Crystal & Symmetry & Method & Volume per atom [Å3/atom] \\
\hline
orthorhombic Rb2AgCoO4 & Amm2 & r2SCAN+U & 20.4 \\
hexagonal YCo3Ni2 & P6/mmm & DFT (r2SCAN) & 13.6 \\
hexagonal Nb4AuC2Sb & P-6m2 & DFT (r2SCAN) & 15.5 \\
Cs3NaBe2F8 & P-3m1 & DFT (r2SCAN) & 17.1 \\
Sr3Pt2O6 & C2/c & DFT (r2SCAN) & 14.4 \\
triclinic HoMoO4Br & P-1 & DFT (r2SCAN) & 17.5 \\
cubic LiAg2AlF6 & Fm-3m & DFT (r2SCAN) & 11.1 \\
Ca2Rh3Ge & R-3m & DFT (r2SCAN) & 17.6 \\
tetragonal Sr5ZnIn4 & P4/mmm & DFT (r2SCAN) & 32.6 \\
CaYSeS & R3m & DFT (r2SCAN) & 23.3 \\
monoclinic LaSnTe3 & C2/m & r2SCAN+rVV10 & 35.5 \\
triclinic V3OF11 & P1 & r2SCAN+U+rVV10 & 11.9 \\
cubic TiTaMoMn & F-43m & DFT (r2SCAN) & 15.4 \\
orthorhombic WMo3 & Cmmm & DFT (r2SCAN) & 15.7 \\
orthorhombic BaAg3F6 & Cmmm & DFT (r2SCAN) & 18.1 \\
monoclinic LaRhAl11 & C2/m & DFT (r2SCAN) & 17.1 \\
monoclinic Tl2UTe3 & C2/m & r2SCAN+rVV10 & 35.6 \\
orthorhombic RbCeZnSe3 & Cmcm & r2SCAN+rVV10 & 29.9 \\
orthorhombic TiGeSi & Cmcm & DFT (r2SCAN) & 15.1 \\
Sr2Pd3Bi5 & Cmc21 & r2SCAN+rVV10 & 25.9 \\
tetragonal SrCaGe2N4 & I-4 & DFT (r2SCAN) & 13.8 \\
Ni5Rh2Ir & I4/mmm & DFT (r2SCAN) & 12.1 \\
La6PdTe5 & C2/m & r2SCAN+rVV10 & 32.9 \\
rhombohedral RbOsCl6 & R-3m & r2SCAN+rVV10 & 26.8 \\
monoclinic K3Ho2ScO6 & C2/m & DFT (r2SCAN) & 15.1 \\
hexagonal Ba2Mg2GeSi & P-6m2 & DFT (r2SCAN) & 30.7 \\
orthorhombic Ba2Sr3Zn2 & Cmmm & DFT (r2SCAN) & 42.8 \\
monoclinic Hf8C3N4 & C2/m & DFT (r2SCAN) & 12.7 \\
Ba2ErBiO6 & C2/m & DFT (r2SCAN) & 15.7 \\
trigonal K3Cu2RhCl9 & P-3m1 & DFT (r2SCAN) & 22.7 \\
Mn5Rh6Ga & Immm & DFT (r2SCAN) & 13.9 \\
orthorhombic Ba3Pt2Au & Cmmm & DFT (r2SCAN) & 29.0 \\